First-principles data

When a complex of one nitrogen vacancy and 2 hydrogen atoms near the interface of Al2O3 on GaN(0001) (0.9 Å into the GaN from interface 2, the N face, (000-1), of GaN against Al2O3) is calculated with HSE06 (remark: one site in one model; one charge is only metastable; the passivant doesn't stay bonded at the defect; the defect moves or rebonds away from this site; includes a wider rearrangement of the stack; an unsure charge correction; this method missed its lab check), the ε(+4/+3) − E_VBM, GaN is -0.79 eV.
We ran LAK ΔSCF on r2SCAN geometries on an O atom (bonded to 1 Al at 1.76 Å and 2 Mo at 2.06 to 2.10 Å; 3.6 Å from the defect's centre; 1.9 Å into the amorphous Al2O3 from the electrode's outer plane) at interstitial C (in the electrode's outer plane) in a stack of Mo(110)/amorphous Al2O3/Mo(110) with an excess of 6.2 O atoms nm⁻² (remark: atoms' shifts narrowly missed their lab check; one small model of the interface; the stack has a lower, rebuilt form; includes a wider rearrangement of the stack) and found that its O 1s core-level shift (CLS) referenced to the same atom in the defect-free cell is -0.66 eV.
When gaseous Ga(tBu)3 (name: tris(tert-butyl)gallium) is calculated with binary-encounter-Bethe (BEB) theory on G0W0 levels//ωB97X-D3(BJ) (remark: not checked against measurements), the total EI cross section (10 eV) is 0.620 Å², the total EI cross section (12 eV) is 1.61 Å², the total EI cross section (15 eV) is 5.59 Å², the total EI cross section (20 eV) is 14.8 Å², the total EI cross section (30 eV) is 27.7 Å² and the total EI cross section (50 eV) is 37.8 Å².
When the intermediate in the aqueous oxidation of the Si-Si bond of SiH(SiH3)F-SiH3 (a cluster model of silicon) by H2O2 with HF (3 further explicit waters, etchant at 1 mol/L, its parts already together, multistep oxidation; at this point: adduct) is calculated with ωB97M-V/SMD//B3LYP-D4, the Wiberg index of the scissile Si–Si bond to the leaving group is 0.96, the IAO atomic charge at the Si centre is 0.73 e, the leaving Si atom charge (IAO) is 0.35 e and the Si-O WBO (newly formed bond) is 0.32.
We ran r2SCAN+rVV10//rev-vdW-DF2 on the decomposition of SiH2I2* to SiH2I* + I* over silicon-terminated NiSi2(111) with preadsorbed chlorine (8.7 atoms/nm²) (1.15 nm² cell) (remark: not checked against measurements; the surface itself rearranges; the layer rearranges into a higher form than its reference, and a lower one may exist; an adsorbed state may be short-lived) and found that its reaction energy with each species adsorbed separately is 1.64 eV.
When a surface C atom (bonded to 3 H, and to S of the adsorbate; 0.8 Å above the adsorbate-free surface's top heavy atom) beside reacted EtSH (split into C3H8S (with CH3 from the slab, with no bond to the surface) and H (on O)) on α-cristobalite SiO2(101) surface with 4.9 OCH3 groups per nm² (coverage 0.61 per nm²) is calculated with r2SCAN on r2SCAN+rVV10 geometries (remark: other products may be lower), the Bader effective charge of carbon in the ground state is -0.16 e and the QTAIM charge of C in the presence of the core hole, including the hole's charge is -1.15 e.
We ran r2SCAN+rVV10//rev-vdW-DF2 on the reaction Rh(acac)(cod)* → Rh(acac)* + cod* on Rh(100) (acac: acetylacetonate, cod: 1,5-cyclooctadiene) (remark: the same calculation in rev-vdW-DF2 missed its lab check; only an estimate, as no saddle converged) and found that its forward activation barrier from the adsorbed reactant is 1.90 eV and its ETS − E(gas-phase reactant) is -2.10 eV.
When the reaction Ru(dmpd)2* → Ru(CH3C(CH)CHC(CH2)CH3)(dmpd)* + H* on Ru(0001) precovered with 7.5 O per nm² (1.59 nm² cell, dmpd: 2,4-dimethylpentadienyl) is calculated with RPBE//rev-vdW-DF2 (remark: the reactant is unbound in this method, so this means little), the forward activation barrier from the adsorbed reactant is 1.22 eV.
We ran r2SCAN on Sn solute atom at a CSL interface of Cu(111) and W(110) (one solute atom per 1.11 nm², matched at 10:8 surface cells, rotated by 5.3°, W strained by -0.3% and -2.3%) (remark: this method missed its lab check; an idealized interface, with no sites tried inside the W; the conductor would break within itself first) and found that its free-surface minus interface segregation energy per solute atom (Rice-Wang, negative = embrittling), with the solute on the W fracture surface is -1.39 eV and its Δ(2γ_int), solute on the W fracture surface is -0.20 J/m2.
We ran r2SCAN on a Zn atom (bonded to 4 O; 3.99 Å from the defect) at an O vacancy (charge +2; the missing O was bonded to 2 Ga and 1 Zn; nearest metals Ga at 1.9 Å, Zn at 2.0 Å, Ga at 2.7 Å, Ga at 3.3 Å and Zn at 3.4 Å) in amorphous Ga-Zn oxide (Ga:Zn = 1:1) (remark: such values missed their lab check; a learned potential made the glass) and found that its nuclear quadrupole coupling constant C_Q of ⁶⁷Zn is -26.3 MHz and its η (EFG) is 0.49.
We ran HSE06 on interstitial H near the interface of Si2N2O on Si(001) (1.0 Å into the Si from interface 1, bonded to 1 Si at charge +1, bonded to 1 Si at charge -1, Fermi level at the VBM of Si, against H2 molecules) (remark: one site in one model; includes a wider rearrangement of the stack; not checked against measurements) and found that its ΔHf (q = +1) is -1.97 eV.
When gaseous TiF4(PH3) (name: tetrafluoro(phosphine)titanium) is calculated with G0W0@ωB97X-D3(BJ)//ωB97X-D3(BJ) (remark: not checked against measurements), the vertical ionization energy from occupied level 7 (counted from the HOMO, degenerate levels as one) is 16.3 eV, the vertical ionization energy from occupied level 8 (counted from the HOMO, degenerate levels as one) is 22.2 eV and the vertical ionization energy from occupied level 9 (counted from the HOMO, degenerate levels as one) is 35.9 eV.
When Si on Al's site next to Zn on Al's site in wurtzite AlN (P63mc) (charge +1, spin 1/2, about C1 symmetry, nucleus: Si with 4 N at 1.74 to 1.79 Å, part of the defect, 3.76 Å from the atom with the most spin) is calculated with r2SCAN on HSE06 geometries (remark: the isotropic part lacks core polarization), the ²⁹Si Fermi contact term is 1.62 MHz and the ²⁹Si anisotropic HFCC A_aniso (A∥ = A_iso + 2A_aniso) is -0.21 MHz.
We ran HSE06 on r2SCAN geometries on an In atom (bonded to 5 O; 3.48 Å from the defect) at interstitial H (charge -1; as a hydroxyl; nearest metals In at 2.4 Å, In at 2.6 Å, In at 2.8 Å, In at 2.8 Å and In at 3.5 Å) in a-InGaO (In:Ga = 3:1) (remark: such values missed their lab check, which had only other elements; a learned potential made the glass; it may ionize in a larger cell; metals trap two of the electrons, and in HSE06 such forms are almost never as stable as charge +1; includes a lasting rearrangement of the glass) and found that its ¹¹⁵In C_Q is 249 MHz.
We ran rev-vdW-DF2 on Cu(hfac)(vtms) adsorbed on Al/Cu-terminated η2-CuAl(001) (axes b < c < a) (hfac: hexafluoroacetylacetonate, vtms: vinyltrimethylsilane, SiC5H12) (remark: this method missed its lab check) and found that its adsorbate binding energy (negative = attractive) is -3.68 eV and its ΔEf relative to Cu(s), CH4(g), SiH4(g), H2O(g), HF(g) and H2(g) is 9.24 eV.
We ran LAK on r2SCAN geometries on an O atom (bonded to 5 Zn; 2.76 Å from the defect) at an O vacancy (charge +2; the missing O was bonded to 1 In and 3 Zn; nearest metals Zn at 1.9 Å, Zn at 2.3 Å, In at 2.3 Å, Zn at 2.6 Å and Zn at 2.9 Å) in a-InZnO (In:Zn = 1:2) (remark: such values missed their lab check; a learned potential made the glass) and found that its ¹⁷O NMR quadrupolar coupling parameter C_Q is 1.95 MHz.
We ran r2SCAN on a Hf_i center in theta-Al2O3 (in the lowest form on its migration path) (remark: depends on the cell's size; a rival form or path lies close; not checked against measurements) and found that its Ω_rel for q = +2 with EF at the valence-band maximum is 28.1 Å3 and its relaxation volume in charge state +2 with the Fermi level at the conduction band minimum is 42.4 Å3.
We ran PBEsol on tetragonal HfO2:Y,Ta (P42/nmc, 6.25% Y and 6.25% Ta relative to all cations) (clamped to the polar phase's (001) plane at 0% biaxial strain, in its own lowest orientation, one quasi-random Hf28Y2Ta2O64 cell) (remark: the same calculation in r2SCAN+rVV10 missed its lab check; the tetragonal cell is distorted, and is tetragonal only on average) and found that its film energy relative to the polar orthorhombic phase (Pca2_1) film is 56.8 meV per formula unit.
We ran r2SCAN on an In atom (bonded to 6 O; 3.57 Å from the defect) at interstitial H (charge -1; as H on metal; nearest metals Zn at 1.6 Å, Ga at 1.8 Å, In at 3.1 Å, In at 3.3 Å and In at 3.3 Å) in amorphous phase of In-Ga-Zn-O with 3:1:1 cation stoichiometry (remark: not checked against measurements; a learned potential made the glass; usually not the lowest form at this charge; without the cell's charged background, about 0.2 eV higher per unit of positive charge; with the core hole its sign may differ) and found that its In 1s binding energy shift without final-state effects, relative to the In average in the defect-free film is 0.18 eV and its initial-state In 1s core-level shift (CLS) from the same atom's binding energy in the pristine structure is 0.00 eV.
When the dissociative (e,2e) ionization of gas-phase Cr(CO)5(NH3) to CO⁺ and neutral Cr(CO)4(NH3) is calculated with B2GP-PLYP-D3(BJ)//ωB97X-D3(BJ) (remark: not checked against measurements), the thermochemical threshold Eth(0 K) is 15.68 eV.
We ran HSE06 on Si on Y's site in cubic Y2O3 (Ia-3) (charge 0, spin 1/2, on the Y site with 6 O at a mean 2.28 Å, about C1 symmetry, nucleus: O with 1 Si at 1.66 Å and 3 Y at 2.52 to 2.75 Å, 2.65 Å from the atom with the most spin) (remark: this charge is never the stable one) and found that its isotropic ¹⁷O HFCC is -36.5 MHz, its anisotropic part b of the ¹⁷O hyperfine interaction (A∥ = a_iso + 2b) is -1.81 MHz, its ¹⁷O quadrupole coupling constant is -4.13 MHz, its quadrupole asymmetry parameter is 0.32, its integrated spin magnetization in the atom's Voronoi volume is 0.052 electrons and its site-projected net spin of s character (PAW sphere) is 0.004 electrons.
We ran rev-vdW-DF2 on gaseous Rh(cod)(C5H5) (from the crystal with space group P21/c, 4 formula units per primitive cell, hypothetical packing copied from the Co analogue) and found that its harmonic wavenumber of the lowest-frequency vibrational mode is 7 cm-1.
When the short-circuited Ir/o-Hf0.5Zr0.5O2/Ir heterostructure (polar Pca2_1 phase, all layers (111)-oriented) (6 cation planes thick, ordered alloy, fcc Ir strained to fit the film, abrupt single-domain model, polarization counted from cubic fluorite, with 1/2 O added for each outermost cation at its top interface, polarized away from the top interface) is calculated with RPBE on r2SCAN+rVV10 geometries (remark: not checked against measurements; includes any change in the interface's reconstruction), the uncorrected oxygen incorporation energy at the stoichiometric interface with respect to O2 at 0 K is -1.06 eV per O added.
When an O atom (bonded to 1 In and 2 Ga; 3.30 Å from the defect) at interstitial H (charge -1; as a hydroxyl; nearest metals Ga at 2.6 Å, Ga at 2.7 Å, In at 2.9 Å, Ga at 3.0 Å and Ga at 3.4 Å) in amorphous InGaZnO4 is calculated with LAK on r2SCAN geometries (remark: such values missed their lab check; a learned potential made the glass; metals trap two of the electrons, and in HSE06 such forms are almost never as stable as charge +1; includes a lasting rearrangement of the glass), the ¹⁷O NMR quadrupolar coupling parameter C_Q is 4.84 MHz.
We ran PBEsol on r2SCAN geometries on a Mn_i center in hexagonal Ti3SiC2 (P63/mmc) (remark: not checked against measurements) and found that its Mn defect formation energy (reference: elemental bulk Mn) is 1.34 eV.
We ran r2SCAN+rVV10 on the reaction Te (adatom) + P (top layer) → Te (top layer) + P (adatom) (incorporation of an adatom) on clean InP(110) (1.47 nm² cell) (remark: not checked against measurements) and found that its incorporation energy (negative if favorable) is 0.15 eV.
When a Ti_i center in cubic Al3InP4 (P-43m) (an ordered alloy) is calculated with r2SCAN (remark: this charge state isn't settled), the QTAIM charge of the Ti atom with the defect in the -1 charge state is 0.88 e.
When Pbcn-phase HfO2 with Al and Nb substituting 6.25% and 6.25% of the cations, respectively (clamped to the polar phase's (001) plane at 0% biaxial strain, in its own lowest orientation, one quasi-random Hf28Al2Nb2O64 cell) is calculated with r2SCAN+rVV10 (remark: not checked against measurements), the film energy relative to the polar orthorhombic phase (Pca2_1) film is 57.3 meV per formula unit.
We ran r2SCAN ΔSCF on r2SCAN+rVV10 geometries on an O atom (bonded to C, and to Zn of the surface; O-C 1.30 Å, O-surface Zn 2.07 Å) of intact adsorbed Mo(CO)6 on hydroxyl-terminated wurtzite ZnO(0001) with bridging OH at a surface density of 5.6 nm⁻² (coverage 0.92 per nm²) (remark: its lab check passed, but had no case like this; the slab has an unscreened polarization field; the slab's own field lowers the top's lines by roughly 0.2 eV against the substrate's; a bond of the surface opens) and found that its binding energy Eb of the oxygen 1s level with respect to the vacuum level of the surface without adsorbates (calibrated to one measured line) is 533.98 eV, its O 1s binding energy shift relative to the substrate peak is 0.70 eV and its initial-state part of BE(O 1s) − BE(substrate O 1s) is 0.20 eV.
When the Al_Ga–Cd_Ga pair in GaN (charge 0, spin 1/2, about Cs symmetry, nucleus: N with 3 Ga at 1.94 to 1.95 Å and 1 Cd at 2.26 Å, with the most spin) is calculated with DD-PBE0 on HSE06 geometries, the ¹⁴N isotropic hyperfine coupling constant is 17.6 MHz, the ¹⁴N dipolar HFCC A_dip (A∥ = A_iso + 2A_dip) is 24.9 MHz, the ¹⁴N NQCC is 3.33 MHz and the integrated spin magnetization in the atom's Voronoi volume is 0.512 electrons.
We ran CCSD(T)//ωB97X-D3(BJ) on the gas-phase dissociative electron attachment e⁻ + AsMe2(NHtBu) → AsMe(NHtBu)⁻ + CH3 (remark: not checked against measurements) and found that its thermochemical threshold Eth(0 K) is 1.87 eV.
We ran PBE0-D3(BJ)//ωB97X-D3(BJ) on the gas-phase reaction Ru(C2H5)Cp(CO)2 + SiCl(OSiH3)3 → Ru(C2H5)Cl(CO)2 + Si(OSiH3)3(cyclo[CHCHCHCHCH]) (second reactant: a molecular model of a chloride; surface modeled: silica) (remark: not checked against measurements) and found that its 298 K reaction enthalpy is 159.6 kJ mol⁻¹.